Task: estimate the HSE06 hybrid DFT result for polar orthorhombic Hf0.5Zr0.5O2 (space group 29) with a cation-site C fraction of 3.12% (zero stress, single Zr16Hf15CO64 SQS, single domain, axis 1 ∥ long axis, axis 3 ∥ P (fluorite reference)) (remark: not checked against measurements).
Answer: d33 -0.9 pm/V, d31 -4.1 pm/V, d32 -2.0 pm/V, d15 -3.9 pm/V, d24 5.4 pm/V and clamped-film piezoelectric coefficient d33,f along c -2.62 pm/V

Task: estimate the transition-state theory on RPBE//r2SCAN+rVV10 result for the reaction AlCl3(g) → AlCl2* + Cl* (dissociative adsorption; AlCl2 goes to the N atom and Cl to the Ga atom) at two bonded surface atoms (bare Ga and bare N) on clean GaN(11-20) (1.14 nm² cell) (remark: r2SCAN+rVV10 missed its lab check on barriers).
Answer: log10(k/s⁻¹) from the adsorbed state at 700 °C 5.0, log10(k/s⁻¹) from the adsorbed state at 900 °C 6.3 and log10(k/s⁻¹) from the adsorbed state at 1100 °C 7.3

Task: estimate the HSE06 on r2SCAN geometries result for a Ga atom (neighbours O at 1.84, 1.86, 1.86 and 1.88 Å; nearest metal Zn at 2.96 Å; 2.57 Å from the defect) at interstitial H (charge 0; as H on metal; nearest metals Zn at 1.7 Å, In at 2.4 Å, Ga at 2.5 Å, Ga at 2.6 Å and In at 3.0 Å) in a-InGaZnO4 obtained at a quenching rate of 3 K ps⁻¹ (remark: a learned potential made the glass; this method's Ga and In couplings were 30 to 70% too small in two measured radicals; the isotropic part lacks core polarization; this form is never the stable one in HSE06).
Answer: Fermi contact term of the ⁶⁹Ga nucleus -27.4 MHz, ⁶⁹Ga principal hyperfine coupling (smallest in magnitude) -26.8 MHz, gallium-69 principal hyperfine parameter A of intermediate magnitude -27.6 MHz and largest-magnitude principal value of the ⁶⁹Ga hyperfine tensor -27.9 MHz

Task: estimate the r2SCAN meta-GGA result for polar orthorhombic (Pca21) ZrO2 with La on 6.25% of the cation sites and Nb on 6.25% of the cation sites ((001) thin film under -2% biaxial strain, one quasirandom Zr28La2Nb2O64 supercell) (remark: not checked against measurements).
Answer: orientationally averaged static dielectric constant, clamped cell 27.0, clamped out-of-plane dielectric constant of the film (static) 30.8, ⟨ε∞⟩ 5.12, long-axis (a) static dielectric constant, strain-clamped 22.3, strain-clamped static dielectric constant εbb 27.9 and static dielectric constant parallel to the polarization axis c at constant strain 30.8